First-principles data

r2SCAN+U run on bismuth iron chromium oxide Bi2FeCrO6 [R3] finished: ΔH_f = -1.7 eV atom⁻¹